| Crystal | Space group | System | Functional | Second-order elastic constant C44 [GPa] | Poisson's ratio from the Hill-averaged bulk and shear moduli | Polycrystalline longitudinal elastic wave velocity vl [km s⁻¹] | Transverse sound velocity vt of the polycrystalline aggregate [km s⁻¹] | Debye temperature ΘD from the average sound velocity [K] |
|---|---|---|---|---|---|---|---|---|
| hexagonal B₆Hf₂Ta | P6/mmm, no. 191 | - | PET-MAD-S 1.6 (machine-learned potential) | 239.8 | 0.133 | 6.553 | 4.265 | 655.6 |
| MgCuSe2 | P-6m2 | - | PET-MAD-S 1.6 (machine-learned potential) | 14.47 | 0.388 | 4.144 | 1.771 | 212.6 |
| tetragonal Fe₅InMn₂ | I4/mmm, no. 139 | same cell size and shape as Mn₂Fe₅Al | MACE-MPA-0 (machine-learned potential) | 144.1 | 0.356 | 5.658 | 2.676 | 397.5 |
| VRh3 | Pm-3m | - | vdW-DF-C09 | 219.5 | 0.248 | 6.784 | 3.927 | 547.1 |